* cubic AlFe$_2$Mo (Fm$\bar{3}$m): revPBE density of electronic states g(E) within roughly 0.2 eV on either side of the Fermi level 0.917 states/eV per atom, Fermi velocity averaged over the Fermi surface 1.759 10⁵ m/s, spin polarization P close to the Fermi level 85.23 %, maximum local spin moment 0.499 Bohr magnetons
* monoclinic CrMoN$_4$W$_2$ (Cm): GGA-PBEsol (remark: doubtful) density of electronic states g(E) within roughly 0.2 eV on either side of the Fermi level 0.520 states/eV per atom
* trigonal AuPdSn$_2$ (P$\bar{3}$m1): BLYP density of electronic states g(E) within roughly 0.2 eV on either side of the Fermi level 0.401 states/eV per atom, Fermi velocity averaged over the Fermi surface 8.472 10⁵ m/s
* SnCd2Se2Te (P3m1), at 3 GPa: GGA-PBEsol density of electronic states g(E) within roughly 0.2 eV on either side of the Fermi level 0.151 states/eV per atom
* monoclinic B$_8$FeMo (C2/m), -0.75% uniaxial strain along [010]: GGA-PBE density of electronic states g(E) within roughly 0.2 eV on either side of the Fermi level 0.109 states/eV per atom, ΔE vs. the undeformed cell 0.672 meV/atom, σ (uniaxial, tension positive) -3.429 GPa
* trigonal Se$_4$SnW (P3m1): rVV10 density of electronic states g(E) within roughly 0.2 eV on either side of the Fermi level 0.330 states/eV per atom
* In2NSe (R-3m), on the lattice of In2NTe: PBE+rVV10L density of electronic states g(E) within roughly 0.2 eV on either side of the Fermi level 0.286 states/eV per atom, Fermi velocity averaged over the Fermi surface 8.477 10⁵ m/s
* cubic Ag$_3$In (Pm$\bar{3}$m), on the lattice of Mg3In: GGA-PBE density of electronic states g(E) within roughly 0.2 eV on either side of the Fermi level 0.378 states/eV per atom, Fermi velocity averaged over the Fermi surface 10.74 10⁵ m/s